With ωB97X-D3(BJ), we obtain for an intermediate formed when Sn(C2H5)Cl undergoes gas-phase ligand exchange with Zn(C2H5)2 to yield Sn(C2H5)2 and Zn(C2H5)Cl (S = 0, old bonds retained and new bonds formed, not on the reaction path) a relative entropy at 298 K and 1 bar (vs. separated reactants) of -194.1 J/(mol K), a r(Sn–Zn) for the extra bond linking the two reactants of 2.75 angstrom, a Sn–Zn Mayer BO (additional inter-reactant bond) of 0.12, a r(C–Zn) for the extra bond linking the two reactants of 2.46 angstrom, a C–Zn Mayer BO (additional inter-reactant bond) of 0.23 and a net charge of the first reactant fragment from Hirshfeld population analysis of -0.09 e.

With ωB97X-D3(BJ), we obtain for the reactant complex of the gas-phase reaction CoCp(CO) + Si(OOH)(OSiH3)3 → CoH(OOSi(OSiH3)3)Cp(CO) (triplet; second reactant: a molecular model of a hydroperoxide; surface modeled: silica) a relative entropy at 298 K and 1 bar (vs. separated reactants) of -196.7 J/(mol K), a r(Co–O) for the extra bond linking the two reactants of 2.23 angstrom, a Co–O Mayer BO (additional inter-reactant bond) of 0.17, a net charge of the first reactant fragment from Hirshfeld population analysis of -0.07 e and a net spin population (α − β) on the first reactant moiety of 1.95.

With ωB97X-D3(BJ), we obtain for the reactant complex of the gas-phase protolysis Ta(CH3)3Cl2 + HBr → Ta(CH3)2BrCl2 + CH4 (singlet) a relative entropy at 298 K and 1 bar (vs. separated reactants) of -111.0 J/(mol K) and a net charge of the first reactant fragment from Hirshfeld population analysis of -0.02 e.

With ωB97X-D3(BJ), we obtain for the reactant complex (RC) of the oxidative addition Ru(CH2CHCH2)2(g) + SiH2Cl2(g) → Ru(CH2CHCH2)2(SiH2Cl)Cl(g) (singlet state) a relative entropy at 298 K and 1 bar (vs. separated reactants) of -184.4 J/(mol K), a r(Ru–H) for the extra bond linking the two reactants of 1.64 angstrom, a Ru–H Mayer BO (additional inter-reactant bond) of 0.61 and a net charge of the first reactant fragment from Hirshfeld population analysis of 0.26 e.

With ωB97X-D3(BJ), we obtain for the product complex of the gas-phase abstraction NbH3Cp2 + Cl → NbH2Cp2 + HCl (multiplicity: doublet) a relative entropy at 298 K and 1 bar (vs. separated reactants) of -97.3 J/(mol K), a net charge of the first reactant fragment from Hirshfeld population analysis of 0.19 e and a net spin population (α − β) on the first reactant moiety of 0.99.

Calculations on an intermediate of the gas-phase ligand exchange Ir(acac)(cod) + AlCl3 → Ir(cod)Cl + Al(acac)Cl2 (singlet, with both the old and the new bonds; acac: acetylacetonate, cod: 1,5-cyclooctadiene) with ωB97X-D3(BJ) yield a relative entropy at 298 K and 1 bar (vs. separated reactants) of -180.1 J/(mol K) and a net charge of the first reactant fragment from Hirshfeld population analysis of 0.30 e.

With ωB97X-D3(BJ), we obtain for the product complex of the gas-phase ligand exchange V(N(CH3)2)4 + AlH3 → VH(N(CH3)2)3 + AlH2(N(CH3)2) (multiplicity: doublet) a relative entropy at 298 K and 1 bar (vs. separated reactants) of -174.6 J/(mol K), a r(N–Al) for the extra bond linking the two reactants of 1.91 angstrom, a N–Al Mayer BO (additional inter-reactant bond) of 0.67, a net charge of the first reactant fragment from Hirshfeld population analysis of 0.17 e and a net spin population (α − β) on the first reactant moiety of 1.01.

Calculations on the precursor complex in the gas-phase ligand metathesis of SnH(CH3)3 with AlH3 giving SnH2(CH3)2 and AlH2(CH3) (singlet state) with ωB97X-D3(BJ) yield a relative entropy at 298 K and 1 bar (vs. separated reactants) of -116.4 J/(mol K), a r(Sn–Al) for the extra bond linking the two reactants of 3.09 angstrom, a Sn–Al Mayer BO (additional inter-reactant bond) of 0.21, a r(H–Al) for the extra bond linking the two reactants of 1.83 angstrom, a H–Al Mayer BO (additional inter-reactant bond) of 0.32 and a net charge of the first reactant fragment from Hirshfeld population analysis of 0.22 e.

With ωB97X-D3(BJ), we obtain for an intermediate of the gas-phase ligand exchange Ir(cod)Cp + AlH3 → IrH(cod) + AlH2Cp (singlet, with both the old and the new bonds; cod: 1,5-cyclooctadiene) a relative entropy at 298 K and 1 bar (vs. separated reactants) of -168.8 J/(mol K), a r(Ir–Al) for the extra bond linking the two reactants of 2.42 angstrom, an Ir–Al Mayer BO (additional inter-reactant bond) of 0.59, a r(Ir–H) for the extra bond linking the two reactants of 1.75 angstrom, an Ir–H Mayer BO (additional inter-reactant bond) of 0.45 and a net charge of the first reactant fragment from Hirshfeld population analysis of -0.13 e.

With ωB97X-D3(BJ), we obtain for the reactant complex of the gas-phase oxidative addition RhCp(CO) + H2S → RhHCp(SH)(CO) (singlet) a relative entropy at 298 K and 1 bar (vs. separated reactants) of -156.1 J/(mol K) and a net charge of the first reactant fragment from Hirshfeld population analysis of -0.16 e.

With ωB97X-D3(BJ), we obtain for an intermediate of the gas-phase ligand exchange PtH(CH3)(cod) + AlH3 → PtH2(cod) + AlH2(CH3) (singlet, with both the old and the new bonds; cod: 1,5-cyclooctadiene) a relative entropy at 298 K and 1 bar (vs. separated reactants) of -160.7 J/(mol K), a r(Pt–Al) for the extra bond linking the two reactants of 2.48 angstrom, a Pt–Al Mayer BO (additional inter-reactant bond) of 0.44 and a net charge of the first reactant fragment from Hirshfeld population analysis of 0.21 e.

Calculations on the reactant complex (RC) of the protolysis MoI4(g) + H2O2(g) → Mo(OOH)I3(g) + HI(g) (triplet electronic state) with ωB97X-D3(BJ) yield a relative entropy at 298 K and 1 bar (vs. separated reactants) of -146.3 J/(mol K), a net charge of the first reactant fragment from Hirshfeld population analysis of -0.09 e and a net spin population (α − β) on the first reactant moiety of 1.97.

With ωB97X-D3(BJ), we obtain for the reactant complex of the gas-phase abstraction Ir(Me-amd)(CO)2 + OH → Ir(CH3NC(CH2)NCH3)(CO)2 + H2O (doublet; Me-amd: N,N'-dimethylacetamidinate) a relative entropy at 298 K and 1 bar (vs. separated reactants) of -151.0 J/(mol K), a r(Ir–O) for the extra bond linking the two reactants of 2.12 angstrom, an Ir–O Mayer BO (additional inter-reactant bond) of 0.72, a net charge of the first reactant fragment from Hirshfeld population analysis of 0.29 e and a net spin population (α − β) on the first reactant moiety of 0.77.

Calculations on the reactant complex of the gas-phase ligand exchange GeCl2(CH3)2 + Al(CH3)3 → GeCl(CH3)3 + Al(CH3)2Cl (singlet) with ωB97X-D3(BJ) yield a relative entropy at 298 K and 1 bar (vs. separated reactants) of -156.8 J/(mol K) and a net charge of the first reactant fragment from Hirshfeld population analysis of 0.25 e.

With ωB97X-D3(BJ), we obtain for the post-reactive complex for Ga(C2H5)(CH3)2 + Zn(C2H5)2 → Ga(C2H5)2(CH3) + Zn(C2H5)(CH3) (ligand exchange, gas phase) (singlet state) a relative entropy at 298 K and 1 bar (vs. separated reactants) of -192.9 J/(mol K) and a net charge of the first reactant fragment from Hirshfeld population analysis of -0.09 e.

Calculations on the post-reactive complex for TaF5 + Ga(CH3)3 → Ta(CH3)F4 + Ga(CH3)2F (ligand exchange, gas phase) (singlet state) with ωB97X-D3(BJ) yield a relative entropy at 298 K and 1 bar (vs. separated reactants) of -166.3 J/(mol K), a r(F–Ga) for the extra bond linking the two reactants of 2.00 angstrom, a F–Ga Mayer BO (additional inter-reactant bond) of 0.37 and a net charge of the first reactant fragment from Hirshfeld population analysis of -0.20 e.

Calculations on the reactant complex of the gas-phase protolysis AlH(CH3)2 + (CH3)3CNH2 → Al((CH3)3CNH)(CH3)2 + H2 (singlet) with ωB97X-D3(BJ) yield a relative entropy at 298 K and 1 bar (vs. separated reactants) of -176.8 J/(mol K) and a net charge of the first reactant fragment from Hirshfeld population analysis of -0.33 e.

Calculations on the product complex of the gas-phase protolysis Ru(EtCp)(dmpd) + HI → Ru(dmpd)I + EtCpH (singlet; EtCpH: 1-ethylcyclopentadiene, dmpd: 2,4-dimethylpentadienyl) with ωB97X-D3(BJ) yield a relative entropy at 298 K and 1 bar (vs. separated reactants) of -158.4 J/(mol K) and a net charge of the first reactant fragment from Hirshfeld population analysis of 0.25 e.

With ωB97X-D3(BJ), we obtain for an intermediate formed when YCl3 undergoes gas-phase ligand exchange with SiH2Cl2 to yield YHCl2 and SiHCl3 (singlet, with both the reactant and the product bonds) a relative entropy at 298 K and 1 bar (vs. separated reactants) of -166.6 J/(mol K), a r(Y–Cl) for the extra bond linking the two reactants of 2.68 angstrom, an Y–Cl Mayer BO (additional inter-reactant bond) of 0.45, a r(Y–Si) for the extra bond linking the two reactants of 2.99 angstrom, an Y–Si Mayer BO (additional inter-reactant bond) of 0.16 and a net charge of the first reactant fragment from Hirshfeld population analysis of 0.02 e.

Calculations on the reactant complex of the gas-phase protolysis Al(CH3CH(CH3)O)(CH3)2 + HBr → Al(CH3)2Br + CH3CH(CH3)OH (singlet state) with ωB97X-D3(BJ) yield a relative entropy at 298 K and 1 bar (vs. separated reactants) of -144.8 J/(mol K) and a net charge of the first reactant fragment from Hirshfeld population analysis of 0.12 e.

Calculations on the product complex of the gas-phase protolysis MnCp2 + CH3OH → Mn(CH3O)Cp + CpH (sextet) with ωB97X-D3(BJ) (remark: a ground state's spin is unsure) yield a relative entropy at 298 K and 1 bar (vs. separated reactants) of -132.6 J/(mol K).

Calculations on the pre-reaction complex of the gas-phase protonolysis MoOCl3 + CH3CH(CH3)OH → MoO(CH3CH(CH3)O)Cl2 + HCl (multiplicity: doublet) with ωB97X-D3(BJ) yield a relative entropy at 298 K and 1 bar (vs. separated reactants) of -188.7 J/(mol K), a net charge of the first reactant fragment from Hirshfeld population analysis of -0.25 e and a net spin population (α − β) on the first reactant moiety of 0.98.